DFT results

When the 119Sn Mössbauer spectrum of BaRhSn in P4/nmm is calculated with r2SCAN meta-GGA, the isomer shift at Sn nuclei (CaSnO3 or SnO2 standard) is 1.84 mm/s, the QS(Sn) is 0.10 mm/s, the tin electric field gradient (Vzz) is -1.24 ×10²¹ V/m² and the EFG asymmetry parameter η at the Sn site is 0.00.